Simulation summary

[r2SCAN + T-matrix and Boltzmann transport] α-Al2O3 (R-3c), V on Al's site, charge +2, no free-carrier scattering, 1e20 defects/cm³ (remark: this method missed its lab check on dopants that give free carriers; the defect's scattering is probably a little low): average phonon-defect scattering rate at 2 THz due to force-constant changes only = 0.40 ns⁻¹, average phonon-defect scattering rate at 3 THz due to force-constant changes only = 2.2 ns⁻¹, average phonon-defect scattering rate at 4 THz due to force-constant changes only = 8.4 ns⁻¹, average phonon-defect scattering rate at 6 THz due to force-constant changes only = 94 ns⁻¹, average phonon-defect scattering rate at 8 THz due to force-constant changes only = 120 ns⁻¹, average phonon-defect scattering rate at 12 THz due to force-constant changes only = 130 ns⁻¹
[r2SCAN + T-matrix and Boltzmann transport] ZnInGaO4 (R3m), As on Ga's site, ordered model, charge +2, no free-carrier scattering, 1e20 defects/cm³ (remark: this method missed its lab check on dopants that give free carriers; the defect's scattering is probably a little low; the real, disordered material conducts heat much less well): average phonon-defect scattering rate at 0.5 THz due to force-constant changes only = 0.0079 ns⁻¹
[r2SCAN + T-matrix and Boltzmann transport] ZB indium arsenide, nickel substitutional on indium, neutral, 3 unpaired electrons, 1e20 defects/cm³ (remark: this method missed its lab check; leaves out scattering by the defect's spin or reorientation; the change in the bonds probably reaches beyond the atoms calculated; the host's gap nearly or wholly closes in this functional): average phonon-defect scattering rate at 0.5 THz due to force-constant changes only = 0.091 ns⁻¹, average phonon-defect scattering rate at 1 THz due to force-constant changes only = 2.1 ns⁻¹, average phonon-defect scattering rate at 1.5 THz due to force-constant changes only = 23 ns⁻¹, average phonon-defect scattering rate at 2 THz due to force-constant changes only = 39 ns⁻¹
[r2SCAN + T-matrix and Boltzmann transport] β-silicon nitride, cadmium substitutional on silicon, charge -2, no free-carrier scattering, 1e20 defects/cm³ (remark: this method missed its lab check on dopants that give free carriers; the defect's scattering is probably a little low; this method makes the pure crystal's conductivity far too high): average phonon-defect scattering rate at 2 THz due to force-constant changes only = 2.8 ns⁻¹, average phonon-defect scattering rate at 3 THz due to force-constant changes only = 45 ns⁻¹, average phonon-defect scattering rate at 4 THz due to force-constant changes only = 130 ns⁻¹, average phonon-defect scattering rate at 6 THz due to force-constant changes only = 300 ns⁻¹, average phonon-defect scattering rate at 8 THz due to force-constant changes only = 200 ns⁻¹, average phonon-defect scattering rate at 12 THz due to force-constant changes only = 150 ns⁻¹